DFT results

With DFT (r2SCAN), we obtain for CaAl2S4 in Pnma an electron density of states mass of 1.5 m_e, an effective density of conduction states at 300 K of 4.8e+19 per cm³, a distance to the next conduction band of 0.00 eV, a hole mass of 0.95 m_e, a hole density of states mass of 1.2 m_e and an effective density of valence states at 300 K of 3.5e+19 per cm³. With DFT (r2SCAN), we obtain for α-Li7VN4 an electron density of states mass of 2.1 m_e, an effective density of conduction states at 300 K of 7.5e+19 per cm³, a distance to the next conduction band of 0.52 eV, a hole mass of 1.3 m_e, a hole density of states mass of 1.4 m_e and an effective density of valence states at 300 K of 4e+19 per cm³. With r²SCAN+U, we obtain for Na2Co2B12O21 in C2/c, no. 15 an electron density of states mass of 28 m_e, an effective density of conduction states at 300 K of 3.7e+21 per cm³, a distance to the next conduction band of its spin of 0.00 eV, a hole density of states mass of 14 m_e, an effective density of valence states at 300 K of 1.3e+21 per cm³ and a distance to the next valence band of its spin of 0.00 eV. Calculations on CrO(PO4) in Cc, no. 9 with r²SCAN+U yield an electron density of states mass of 23 m_e, an effective density of conduction states at 300 K of 2.9e+21 per cm³, a distance to the next conduction band of its spin of 0.00 eV, a hole mass of 4.3 m_e, a hole density of states mass of 3.9 m_e and an effective density of valence states at 300 K of 1.9e+20 per cm³. With DFT (r2SCAN), we obtain for MgSiF6 in Fm-3m, no. 225 an electron density of states mass of 0.58 m_e, an effective density of conduction states at 300 K of 1.1e+19 per cm³, a distance to the next conduction band of 4.12 eV, a hole mass of 3.6 m_e, a hole density of states mass of 17 m_e and an effective density of valence states at 300 K of 1.7e+21 per cm³. Calculations on potassium rhenium oxide (K2ReO3) in P63/mcm, no. 193 with DFT (r2SCAN) yield an electron density of states mass of 19 m_e, an effective density of conduction states at 300 K of 2.2e+21 per cm³, a distance to the next conduction band of 0.00 eV, a hole mass of 8.5 m_e, a hole density of states mass of 11 m_e and an effective density of valence states at 300 K of 9.4e+20 per cm³. Calculations on Cs2PoBr2Cl4 in I4/mmm, no. 139 with r²SCAN+rVV10 yield an electron density of states mass of 1.5 m_e, an effective density of conduction states at 300 K of 4.6e+19 per cm³, a distance to the next conduction band of 0.81 eV, a hole mass of 1.6 m_e, a hole density of states mass of 1.9 m_e and an effective density of valence states at 300 K of 6.7e+19 per cm³. Calculations on ordered CaSe0.5S0.5 in P4/nmm, no. 129 with DFT (r2SCAN) yield an electron density of states mass of 0.97 m_e, an effective density of conduction states at 300 K of 2.4e+19 per cm³, a distance to the next conduction band of 0.00 eV, a hole mass of 0.77 m_e, a hole density of states mass of 1.3 m_e and an effective density of valence states at 300 K of 3.6e+19 per cm³. Calculations on Zn4P6N12Se in I-43m with DFT (r2SCAN) yield an electron density of states mass of 0.80 m_e, an effective density of conduction states at 300 K of 1.8e+19 per cm³, a distance to the next conduction band of 0.30 eV, a hole mass of 3.4 m_e, a hole density of states mass of 10 m_e and an effective density of valence states at 300 K of 8.4e+20 per cm³. Calculations on CoMnCrO4 in P4122 with r²SCAN+U yield an electron density of states mass of 0.51 m_e, an effective density of conduction states at 300 K of 9e+18 per cm³, a distance to the next conduction band of its spin of 0.17 eV, a distance to the conduction bottom of the other spin of 1.71 eV, a hole mass of 5.6 m_e and a hole density of states mass of 6.9 m_e. Calculations on Cu3Fe4CmO12 in Im-3, no. 204 with r²SCAN+U yield an electron density of states mass of 28 m_e, an effective density of conduction states at 300 K of 3.6e+21 per cm³, a distance to the next conduction band of its spin of 0.00 eV, a hole mass of 5.3 m_e, a hole density of states mass of 11 m_e and an effective density of valence states at 300 K of 9e+20 per cm³. Calculations on GeH2SI2 in Cmc21, no. 36 with r²SCAN+rVV10 yield an electron density of states mass of 1.8 m_e, an effective density of conduction states at 300 K of 6e+19 per cm³, a distance to the next conduction band of 0.13 eV, a hole mass of 0.68 m_e, a hole density of states mass of 2.4 m_e and an effective density of valence states at 300 K of 9.5e+19 per cm³. Calculations on C6H2Cl3NO2 in P-1, no. 2 with r²SCAN+rVV10 yield an electron density of states mass of 13 m_e, an effective density of conduction states at 300 K of 1.2e+21 per cm³, a distance to the next conduction band of 0.02 eV, a hole mass of 5.1 m_e, a hole density of states mass of 5.4 m_e and an effective density of valence states at 300 K of 3.1e+20 per cm³. With DFT (r2SCAN), we obtain for lithium lead chloride (Li2PbCl4) in I-42d, no. 122 an electron density of states mass of 1.3 m_e, an effective density of conduction states at 300 K of 3.8e+19 per cm³, a distance to the next conduction band of 1.48 eV, a hole mass of 2.1 m_e, a hole density of states mass of 7.2 m_e and an effective density of valence states at 300 K of 4.9e+20 per cm³. With r²SCAN+rVV10, we obtain for GaSe2 in P1 an electron density of states mass of 0.94 m_e, an effective density of conduction states at 300 K of 2.3e+19 per cm³, a distance to the next conduction band of 0.68 eV, a hole mass of 1.4 m_e, a hole density of states mass of 1.8 m_e and an effective density of valence states at 300 K of 6.3e+19 per cm³. With DFT (r2SCAN), we obtain for bismuth palladium oxide (Bi2PdO4) in P4/ncc, no. 130 an electron density of states mass of 1.1 m_e, an effective density of conduction states at 300 K of 3e+19 per cm³, a distance to the next conduction band of 0.00 eV, a hole mass of 1.1 m_e, a hole density of states mass of 7.2 m_e and an effective density of valence states at 300 K of 4.8e+20 per cm³. Calculations on rubidium bismuth neptunium selenide (Rb3BiNp2Se6) in C2/m, no. 12 with r²SCAN+rVV10 yield an electron density of states mass of 4.4 m_e, an effective density of conduction states at 300 K of 2.3e+20 per cm³, a distance to the next conduction band of its spin of 0.00 eV, a distance to the conduction bottom of the other spin of 0.41 eV, a hole mass of 4.6 m_e and a hole density of states mass of 3.1 m_e. Calculations on C16H28CoN10O10 in P-1, no. 2 with r²SCAN+rVV10 yield an electron density of states mass of 16 m_e, an effective density of conduction states at 300 K of 1.6e+21 per cm³, a distance to the next conduction band of its spin of 0.81 eV, a distance to the conduction bottom of the other spin of 0.82 eV, a hole density of states mass of 15 m_e and an effective density of valence states at 300 K of 1.5e+21 per cm³. With DFT (r2SCAN), we obtain for Ca2Ge7O16 in P-4b2, no. 117 an electron density of states mass of 0.39 m_e, an effective density of conduction states at 300 K of 6e+18 per cm³, a distance to the next conduction band of 1.33 eV, a hole mass of 9.9 m_e, a hole density of states mass of 12 m_e and an effective density of valence states at 300 K of 1e+21 per cm³. With r²SCAN+rVV10, we obtain for C16H12O2S2 in P21/c, no. 14 an electron density of states mass of 9.1 m_e, an effective density of conduction states at 300 K of 6.9e+20 per cm³, a distance to the next conduction band of 0.00 eV, a hole mass of 6.2 m_e, a hole density of states mass of 6.9 m_e and an effective density of valence states at 300 K of 4.6e+20 per cm³. With r²SCAN+rVV10, we obtain for Rb3LaAc2Te6 in C2/m an electron density of states mass of 1.3 m_e, an effective density of conduction states at 300 K of 3.8e+19 per cm³, a distance to the next conduction band of 0.18 eV, a hole mass of 0.87 m_e, a hole density of states mass of 1.6 m_e and an effective density of valence states at 300 K of 4.8e+19 per cm³. Calculations on Ag2SnSe2S in Cmc21 with r²SCAN+rVV10 yield an electron density of states mass of 0.075 m_e, an effective density of conduction states at 300 K of 5.2e+17 per cm³, a distance to the next conduction band of 1.12 eV, a hole mass of 1.4 m_e, a hole density of states mass of 2.1 m_e and an effective density of valence states at 300 K of 7.4e+19 per cm³. With DFT (r2SCAN), we obtain for SrReO4F in C2/m an electron density of states mass of 2.6 m_e, an effective density of conduction states at 300 K of 1.1e+20 per cm³, a distance to the next conduction band of 0.10 eV, a hole density of states mass of 26 m_e, an effective density of valence states at 300 K of 3.3e+21 per cm³ and a distance to the next valence band of 0.09 eV. With DFT (r2SCAN), we obtain for BiMnS2Br in C2/m, no. 12 an electron density of states mass of 0.81 m_e, an effective density of conduction states at 300 K of 1.8e+19 per cm³, a distance to the next conduction band of its spin of 0.35 eV, a hole mass of 0.98 m_e, a hole density of states mass of 2.1 m_e and an effective density of valence states at 300 K of 7.5e+19 per cm³.